According to r²SCAN, the (110) surface plane of Ag4Cu (P4/mmm) (thickness t = 8.0 Å) has a work function of 4.27 eV.
At the r²SCAN level, the (100) surface of Co2NiAgAl4 (Cmmm) (6.0 Å film) shows a work function of 3.85 eV.
At the r²SCAN level, the (010) surface of Fe2CoNi3 (Cmmm) (5.2 Å film) shows a work function of 4.66 eV.
According to SOGGA, the (101) surface plane of Cu4Sn2Sr (I4/mcm) (thickness t = 14.0 Å) has a work function of 3.79 eV.
At the r²SCAN level, the (110) surface plane of BC3Sc3 (P4/mmm) (thickness t = 9.3 Å) shows a work function of 3.71 eV.
At the r²SCAN level, the (110) surface plane of CsCl-type LaTl (thickness t = 5.5 Å) shows a work function of 2.99 eV.
According to r2SCAN+rVV10, the (101) surface plane of Au4NiY5 (P4/mmm) (thickness t = 3.4 Å) has a work function of 3.58 eV.
According to r2SCAN+rVV10, the (110) surface of V3SiC (Cmcm) (8.6 Å film) has a work function of 3.83 eV.
At the TM level, the (001) surface of Au8In2Ge (Immm) (5.9 Å film) shows a work function of 4.58 eV.
According to rVV10, a sheet of PtSnNb2S8 (Pm) (1 layer) has a work function of 5.92 eV.
Experimentally, InSb (F-43m) has a work function of 4.75 eV (single crystal, (110) face, n-type). According to PBEsol, the (110) surface of InSb-IV (Cmcm) (8.7 Å film) (remark: doubtful: the cells may differ in a second way, such as a distortion that only some of them made, so their differences needn't come from the stated change) has a work function of 4.44 eV.
At the r²SCAN level, the (110) surface plane of AlCuIrNi (F-43m) (thickness t = 8.2 Å) shows a work function of 4.92 eV.
At the vdW-DF-cx level, the (100) surface plane of As2CaY2 (P4/mbm) (thickness t = 11.6 Å) shows a work function of 3.05 eV.
According to r²SCAN, the (100) surface plane of OSU (P4/nmm) (thickness t = 7.5 Å) (remark: doubtful) has a work function of 4.03 eV.
According to optPBE-vdW, the (110) surface plane of CPSc3 (Cmcm) (thickness t = 13.3 Å) has a work function of 3.59 eV.
According to PBEsol, the (100) surface plane of CMoW (Pca21) (thickness t = 9.0 Å) has a work function of 4.37 eV.
At the LDA level, the (100) surface plane of CV3 (Pmmn) (thickness t = 6.2 Å) shows a work function of 4.89 eV.
At the r2SCAN+SOC level, the (100) surface of LuCuAs2 (P4/nmm) (9.5 Å film) shows a work function of 4.53 eV.
At the PBEsol level, the (11-20) surface of Mn4ZnGaC2 (P-6m2) (4.3 Å film) shows a work function of 4.34 eV.
At the rVV10 level, a slab cut parallel to the (111) plane of BPd6Zn2 (with a thickness of about 9 Å, orientation given in the ordered crystal's own axes) shows a work function of 5.04 eV.
According to HSE06, the (010) surface of IrB (Pnma) (7.7 Å film) has a work function of 5.08 eV.
According to r²SCAN, the (101) surface plane of Pt4RuW5 (P4/mmm) (thickness t = 10.8 Å) has a work function of 4.93 eV.
At the PBEsol level, the (110) surface plane of NiTa8 (I4/mmm) (thickness t = 6.7 Å) shows a work function of 4.88 eV.
At the HSE06 level, the (101) surface plane of Al5Cu4Ni (P4/mmm) (thickness t = 11.6 Å) shows a work function of 4.43 eV.
At the r²SCAN level, the (110) surface of AuZn2Ga (P4/mmm) (7.4 Å film) (remark: doubtful) shows a work function of 4.46 eV.
At the HSE12s+SOC level, a slab cut parallel to the (110) plane of AuLa3Zn2 (~8 Å thick, outermost Au replaced by Hg) shows a work function of 3.31 eV.
According to HSE06, a slab cut parallel to the (010) plane of Nb3Ru (thickness ≈ 9 Å, indexed as {110} in the underlying cubic cell, V substituted for the outermost Nb) has a work function of 4.21 eV.
At the LDA level, the (110) surface plane of AgPt5 (P4/mmm) (thickness t = 9.8 Å) shows a work function of 5.81 eV.
At the PBEsol level, the (010) surface plane of O4PtRu (P21/c) (thickness t = 4.5 Å) shows a work function of 6.20 eV.
At the PBEsol level, the (110) surface of Hf2Nb3TiC6 (C2/m) (9.0 Å film) shows a work function of 3.46 eV.
According to HSE06, the (10-10) surface plane of Mn2Rh3Sb (P-3m1) (thickness t = 7.5 Å) has a work function of 4.25 eV.
At the HISS level, the (110) surface plane of MgTiZr2 (P4/mmm) (thickness t = 4.3 Å) shows a work function of 3.53 eV.